Calculated properties

PBE0-D3(BJ)//ωB97X-D3(BJ) predicts that the gas-phase reaction e + VH₃ → VH₂ + H⁺ + 2e (remark: not checked against measurements) has a thermochemical threshold energy at 0 K of 15.76 eV. RPBE gives a pair made of substitutional zinc and the vacancy (ZnCo–VCo) in hcp cobalt metal (at the global minimum of its migration energy profile) (remark: a rival form or path lies close; this method missed its lab check) a relaxation volume of -0.6 Å³.